Calculated properties

According to r²SCAN on r²SCAN+rVV10 geometries, a surface O atom (bonded to 3 Hf; 3.9 Å below the adsorbate-free surface's top heavy atom) beside intact adsorbed NbCl5 on amorphous HfO2 with 6.7 OH per nm² (coverage 0.84 per nm²) (remark: one small patch, and a learned potential made the glass; a bond of the surface opens) has a Bader charge on O in the ground state of -1.27 e and a Bader charge of O with the core hole (hole charge included) of -0.78 e.
At the RPBE//rev-vdW-DF2 level, CH₃CH(CH₃)OH* → CH₃CH(CH₃)O* + H* on Cp-precovered Ir(111) (1.9 Cp/nm²) (supercell area of 1.61 nm²) (remark: the layer has a lower arrangement that the search missed; any barrier to entering the layer is left out) shows an Ea,app (from the gas-phase reactant) of 1.03 eV.
At the rev-vdW-DF2 level, atomic H adsorbed on Al-terminated γ-TiAl(110) precovered with 6.6 H per nm² (1.37 nm² cell) (remark: this method missed its lab check on clean surfaces; the layer has a lower arrangement that the search missed) shows an E_form (ref. H₂(g)) of -0.32 eV and a weakening of adsorption relative to the clean surface (positive if weaker) of 0.25 eV.
According to detailed balance with unit sticking on optB88-vdW//rev-vdW-DF2, NiI₂ on a NiSi(010) surface terminated by both Ni and Si atoms (indexed with b < a < c) (remark: the same calculation in rev-vdW-DF2 missed its lab check on binding energies) has a log10(k_des/s⁻¹) at 200 °C of -27.6, a log10(k_des/s⁻¹) at 300 °C of -19.7 and a log10(k_des/s⁻¹) at 400 °C of -14.2.
According to PBEsol on r²SCAN+rVV10 geometries, a freestanding ZrO₂ membrane with (100) faces and 6 cation layers, derived from the antipolar orthorhombic Pbca polymorph (indices referred to a 10.1 × 5.3 × 5.1 Å cell, 2 O adsorbed as peroxide per 27 Å² surface cell on each side) (remark: not checked against measurements; the bare film is only metastable) has a ΔE per O added as peroxide (from bare film + O₂, ΔE < 0 favourable) of 0.048 eV.
According to r²SCAN+rVV10, a surface Cu atom (bonded to 9 Cu, and to Si of the adsorbate; 0.1 Å above the adsorbate-free surface's top heavy atom; one of 3 alike) beside the adsorbed product of the step SiHMe3 → SiMe3* + H* on bare Cu(111) (coverage 1.14 per nm²) (remark: the product may have lower forms) has a min. Cu-Cu bond distance of 2.47 Å, a maximum bond distance r_max(Cu–Cu) of 2.55 Å and a copper–silicon bond distance to the adsorbate of 2.57 Å.
At the TASK level, an O vacancy near the interfaces of Hf₀.₅Zr₀.₅O₂ over SiO₂ on Si(001) (1.3 Å from the lower Si(001) interface (interface 4) into the amorphous SiO₂, bonded to 2 Si atoms) (remark: one site in one model; shallow levels aren't counted) shows a charge state of lowest formation energy over the whole Si band gap of 0.00 e.
At the PBE0-D3(BJ) on r²SCAN+rVV10 geometries level, the reaction In-O + HF → In-F + H-O of one molecule with one In-O bond in amorphous phase of InGaZnO₄ (one typical bond of length 2.15 Å, attacked In linked to 5 O, leaving O linked to 1 Ga, 1 Zn and 2 In making 105°, 106° and 120° with the bond) (remark: the same calculation in r2SCAN+rVV10 missed its lab check on reaction energies; a learned potential made the glass; other bonds change too; the search is unsure in glasses with a metal; the molecule falls apart with no barrier; the attacked bond doesn't fully break) shows a reaction energy relative to the gas-phase molecule and the pristine glass (negative = exothermic) of 0.51 eV.
At the PBEsol level, the Cu-for-Ni substitution at the coincidence-type interphase boundary between (110)-oriented NiAl and (0001)-oriented Ru (one impurity atom per 0.93 nm², near-coincidence match of 8:15 surface cells, in-plane rotation 30°, misfit accommodated by straining the ruthenium -0.2% and -2.2%) (remark: the same calculation in r2SCAN missed its lab check; an idealized interface, with no sites tried inside the Ru; the conductor would break within itself first) shows a Rice-Wang change in cleavage work per impurity atom (negative when embrittling), impurity left on the Ru side of the cleaved interface of 1.24 eV.
At the RPBE//rev-vdW-DF2 level, the reaction CH3OH* → CH3* + OH* on Rh(111) precovered with 1.3 acac per nm² (1.57 nm² cell, acac: acetylacetonate) (remark: not checked against measurements) shows a ΔrE for separately adsorbed species of 0.25 eV.
At the r²SCAN+rVV10 level, the etch step (*Si)3Si(OH) + H2O(g) + NH3(g) → (*Si)2Si(OH)2 + *SiH + NH3(g) (H2O breaking the Si-Si back bond, with NH3 as the proton's relay) on Si(111) surface with each topmost Si atom bonded to one H atom (cell area 1.15 nm²) (remark: this method missed its lab check on barriers; a higher saddle may lie on the way; the saddle covers only part of the step) shows an energy barrier from the adsorbed reactants to the transition state of 2.07 eV, a relative TS energy (separated reactants = 0) of 1.07 eV and an activation energy of the reverse reaction starting from the adsorbed products of 1.47 eV.
At the B3LYP-D4/C-PCM with 12 explicit outer waters level, [Rh(C₃H₂O₄)(H₂O)₄]⁺(aq) (octahedral, singlet, ligand bound by 2 carboxyl O; ligand, in any protonation state: malonate) shows an average distance from rhodium to the coordinated carboxyl oxygen of 1.998 Å, an average Rh–OH₂ bond length of 2.060 Å, a total number of HBs donated to the outer solvating waters of 8 and a number of solute–outer water hydrogen bonds with the solute as acceptor of 5.
At the PBEsol level, H diffusion along the coincidence interface of Mo(110) with TiN(001) (matched at 12:10 surface cells, rotated by 26.2°, TiN strained by -1.9% and -4.1%) (remark: the same calculation in r2SCAN missed its lab check; an idealized interface) shows an excess energy of H on a substitutional site over the most favorable H configuration there of 1.58 eV and an energy difference between interstitial H and the most stable state of H there of 0.00 eV.
At the r²SCAN+rVV10 level, diamond(100)-(2×1), with one H on each dimer atom, after adsorbing 3.0 HF per nm² (1.01 nm² cell) (remark: a rebuilt layer, which a real surface needn't reach) shows a mean atoms-in-molecules (AIM) charge by Bader partitioning for added F with H coordination number 1 of -0.77 e and an average F–H bond length of added F bonded to 1 H of 0.946 Å.
According to HSE06, the aluminum-lithium pair (Al(Ga)–Li(Ga)) in β-Ga₂O₃ [C2/m] (charge 0, spin 1, on the Ga site with 4 O at a mean 1.84 Å and the Ga site with 6 O at a mean 2.00 Å, about C1 symmetry, nucleus: Al with 6 O at 1.88 to 1.99 Å, part of the defect, 3.65 Å from the atom with the most spin) has an e²qQ/h of ²⁷Al of 2.68 MHz, an asymmetry parameter η of 0.62, an integrated spin magnetization in the atom's Voronoi volume of -0.006 electrons, a PAW-sphere s spin population of the atom of -0.002 electrons, a spin-up minus spin-down p occupation in the atom's PAW sphere of -0.004 electrons and a Nd↑ − Nd↓ in the atom's PAW sphere of -0.001 electrons.
According to rev-vdW-DF2 on r²SCAN+rVV10 geometries, one CO molecule in amorphous phase of GeSe₂ (lowest-energy site in one cell, centered 3.29 Å from the nearest atom of the pristine glass, shortest contact C–Se 3.41 Å) (remark: not checked against measurements; a learned potential made the glass) has an incorporation energy E_inc (free-gas reference, negative means bound) of -0.25 eV.
At the CCSD(T)//ωB97X-D3(BJ) level, the gas-phase dissociative ionization e⁻ + PdCp(OH) → Pd(OH)⁺ + Cp + 2 e⁻ (remark: not checked against measurements; a ground state's spin is unsure) shows a thermochemical reaction threshold ΔE(0 K) of 11.44 eV.
At the TASK on r²SCAN geometries level, cubic SrTiO₃ (Pm-3m) doped with H on 2.08% of the O sites (1.0×10²¹ cm⁻³) (non-SOC calculation, ordered array of neutral impurities, host at its undoped r2SCAN lattice constants) (remark: the same calculation in HSE06 missed its lab check) shows an optical mass m_opt of the unperturbed host bands filled to the same electron concentration of 0.761 m0 and an unscreened plasma energy of the undoped host in the rigid-band approximation at the same electron concentration of 1.38 eV.
According to r²SCAN+rVV10, the short-circuited W(110)/Pca2_1-HfO₂(001)/W(110) heterostructure (8 cation planes thick, bcc W strained to fit the film, abrupt single-domain model, polarization counted from cubic fluorite, with 1/2 N added for each outermost cation at its top interface, polarized toward the top interface, planes counted from the interface that the polarization points away from) (remark: not checked against measurements) has a mean cation Bader charge q_Bader in cation plane 7 of 2.65 e and a mean cation Bader charge q_Bader in cation plane 8 of 2.44 e.
At the r2SCAN level, Ti substituting for Al at the Σ5 (210)[001] symmetric tilt grain boundary in CsCl-type RuAl (0.84 solute atoms per nm²) (remark: the solute's site lies off the boundary plane) shows a shortest Ti–Ru interatomic distance of 2.57 Å, a shortest Ti–Al interatomic distance of 2.84 Å and a segregation-induced normal expansion of the grain boundary, relative to the undecorated boundary of 0.02 Å.
At the HSE06 on r²SCAN geometries level, an O atom (bonded to 2 Ga and 1 Zn; 2.74 Å from the defect) at interstitial H (charge -1; as H on metal; nearest metals Ga at 1.6 Å, Ga at 2.3 Å, Ga at 2.5 Å, Ga at 2.7 Å and Ga at 3.0 Å) in amorphous indium gallium zinc oxide with an atomic ratio of In:Ga:Zn = 2:3:1 (remark: such values missed their lab check; a learned potential made the glass; usually not the lowest form at this charge) shows an electric quadrupole coupling constant C_Q of the O-17 nucleus of 5.06 MHz.
According to RPBE//rev-vdW-DF2, CH₃N(C)CH₂CH(CH₃)O* + O* → CH₃N(C)CH₂C(CH₃)O* + OH* on Ni(111) (remark: not checked against measurements) has a ΔrE for separately adsorbed species of 0.71 eV.
According to DD-RSH-CAM, a palladium substitutional on titanium in anatase (TiO₂) (remark: less sure for a partly filled d or f shell; a charge may not be stable) has a triple acceptor level (2-/3-) above Ev of 3.88 eV and a triple acceptor level (2-/3-) below Ec of 0.78 eV.
According to r²SCAN+rVV10, the band of the Ge-O stretch of OH bonded to Ge (one mode per cell) at the reacting site before the step Ge-O-H* + HfCl4 → Ge-O-HfCl3* + HCl (earlier: GeCl4 binds at O-H and loses Cl as HCl, then H2O replaces the grafted group's Cl with OH, releasing HCl (three times)) on hydroxylated (101) face of α-cristobalite SiO₂ with 4.9 OH nm⁻² present as single silanols (1.6 nm² surface cell) has an average interatomic distance in the bonds that stretch of 1.759 Å and a Cartesian force constant of the bonded pair projected onto the bond axis of 22.2 eV/Å².
According to PBEsol on HSE06 geometries, a Si dangling bond (backed by three Si, a model of the Pb1 centre) with added O (charge +1; 0.5 Å into the Si from the interface; nearest its centre are O at 0.8 Å, Si at 0.8 Å and Si at 2.4 Å) in a stack of Si₄O₅N₂/Si(001) stack (remark: atoms' shifts narrowly missed their lab check; one small model of the interface) has a defect-induced O 1s BE shift without final-state effects (one atom 3.2 Å from the defect center, lower signed value of the 2 site types there) of 0.22 eV, an initial-state ΔBE(O 1s) due to the defect (single atom, higher ΔBE of 2 site types 3.2 Å from defect center) of 0.84 eV, a defect-induced O 1s core-level binding-energy shift without final-state effects, for an individual atom 3.3 Å from the defect centre of 0.35 eV, a defect-induced Si 2p BE shift without final-state effects (one atom 3.8 Å from the defect center, lower signed value of the 2 site types there) of 0.28 eV, an initial-state ΔBE(Si 2p) due to the defect (single atom, higher ΔBE of 2 site types 3.8 Å from defect center) of 0.42 eV and a defect-induced N 1s core-level binding-energy shift without final-state effects, for an individual atom 3.8 Å from the defect centre of 0.97 eV.
According to r²SCAN ΔSCF on HSE06 geometries, an O atom (bonded to 3 Ga at 1.91 to 1.95 Å; 0.3 Å from the defect's centre; 1.4 Å into the GaN from the interface at the Ga face (0001) of GaN) at an N vacancy (charge -1; 1.3 Å into the GaN from the interface at the Ga face (0001) of GaN) in a stack of SiO₂/GaN (polar faces) (remark: atoms' shifts narrowly missed their lab check; one small model of the interface; atoms move off their sites; includes this model's interface dipole) has an O 1s core-electron binding energy shift (ΔCEBE), zeroed at the interior average of the amorphous SiO₂ film without the defect of -1.10 eV.
At the HSE06 level, interstitial O near the interface of SiO2 on the polar faces of 4H-SiC (model 3) (0.3 Å into the 4H-SiC from interface 1, the Si face, (0001), of 4H-SiC against SiO2, bonded to 2 Si at charge 0, bonded to 2 Si at charge -2, Fermi level at the VBM of 4H-SiC, against O2 molecules) (remark: one site in one model; its depth differs with its charge; not checked against measurements) shows a formation energy for a defect charge of -1 of 2.87 eV and a formation energy for a defect charge of -2 of 4.22 eV.
At the LAK on r²SCAN geometries level, an O atom (bonded to 4 In; 2.39 Å from the defect) at an O vacancy holding two H (charge +2; as one H on metal and a hydroxyl; the missing O was bonded to 4 In; nearest metals In at 1.9 Å, In at 2.0 Å, In at 2.4 Å, In at 2.6 Å and In at 3.3 Å) in amorphous ternary oxide containing indium and zinc in a mole ratio of 2 to 1 (remark: such values missed their lab check; a learned potential made the glass; includes a lasting rearrangement of the glass) shows an electric quadrupole coupling constant C_Q of the O-17 nucleus of 1.86 MHz.
According to LAK on r²SCAN geometries, SiGe (F-43m) with Mn on 1.56% of the Si sites (3.7×10²⁰ cm⁻³) (ordered alloy, periodic array of neutral dopants, at the undoped r2SCAN lattice, no spin-orbit coupling) (remark: not checked against measurements; the valence band edge is ill-defined) has an energy shift on doping of the lowest component of the split valence band maximum in the majority-spin channel of -0.167 eV, a majority-spin VB edge spectral weight in the lowest split component of 69 %, a shift of the second-lowest majority-spin VBM-derived level upon doping of 0.611 eV and a majority-spin spectral weight of the second-lowest VBM sublevel of 29 %.
According to HSE06, a defect pair of a phosphorus substitutional on carbon and a vanadium substitutional on silicon in 4H-SiC (4H polytype, charge +1, spin 1/2, on the quasi-cubic site of C and the quasi-cubic site of Si, about Cs symmetry, nucleus: Si with 4 C at 1.86 to 1.93 Å, 2.69 Å from the atom with the most spin, mean of 2 alike) (remark: the isotropic part lacks core polarization) has an eigenvalue of A(²⁹Si) closest to zero of -26.3 MHz, a ²⁹Si principal hyperfine coupling constant (intermediate in magnitude) of -27.3 MHz and a largest-magnitude principal component of A(²⁹Si) of -30.5 MHz.
According to PBE0-D3(BJ)/SMD//B3LYP-D4, the aqueous cleavage of the Si-Si bond of SiF-Si at a corner of a ten-atom cage cut from silicon and capped with H, as on a (111) face (a cluster model of silicon) by HF with H3O⁺ (3 more waters included explicitly, 1 mol dm⁻³ etchant with its components already associated, proceeds associatively) (remark: this method missed its lab check; the change with temperature is unreliable) has a decadic logarithm of the Eyring–Polanyi rate per bond in s⁻¹ at 80 °C with the pre-formed etchant complex at 1 mol dm⁻³ of -8.0.
At the RPBE-D3//r²SCAN+rVV10 level, Ti(OiPr)4 adsorbed on Si0.5Ge0.5(100)-(2×1), with one Cl on each dimer atom (coverage 0.41 per nm², reacted: split into TiC9H21O3Cl (with Cl from the surface, unbound) and C3H7O (on Si), 1 Ti-O bond opened) (remark: not checked against measurements; one random arrangement of the alloy; other products may be lower) shows a reaction energy for chemisorption from the gas, with reaction at the surface (negative = exothermic) of -0.70 eV.